HSE06 gives a Si dangling bond (backed by three Si, a centre of the Pb family) near the interface of SiO2 on Si(111) (1.1 Å into the Si from interface 1) (remark: one site in one model; this method failed its lab check) a vertical level above valence band of Si (charge +1 to 0) of 0.39 eV, a relaxation energy after the vertical transition (charge +1 to 0) of 0.24 eV, a vertical level above valence band of Si (charge 0 to +1) of -0.14 eV, a relaxation energy after the vertical transition (charge 0 to +1) of 0.29 eV and a mass-weighted displacement ΔQ between the charge states (+1/0) of 2.3 amu^½ Å.